Calculated properties

Calculations on ordered In0.5Ga0.5AlS2Se (Cm, #8) with r²SCAN (remark: doubtful: it includes the strain energy of another functional's geometry) yield a ΔH_mix relative to InAlS2Se (Cmc21) and GaAlS2Se (Cmc21) of 6.006 meV per atom.